Computed values

Calculations on 36H-SiC (space group P3m1, trigonal) (+1% biaxial strain parallel to (0001), zero out-of-plane strain) with GGA-PBEsol yield an average nearest-neighbour interatomic distance of 1.895 angstrom, a d_min(Si–first shell) of 1.893 angstrom and a distance from silicon to the furthest atom in its first coordination sphere of 1.902 angstrom.